{"formula": "amorphous In-Zn-O with In:Zn = 1:5", "case": "Zn atom (bonded to 4 O at 1.89 to 2.05 Å), defect-free, quenched sample 2", "xc": "r2SCAN with semicore states", "remark": "such values missed their lab check; a learned potential made the glass", "C_Q (e²qQ/h) of ⁶⁷Zn [MHz]": -27.9}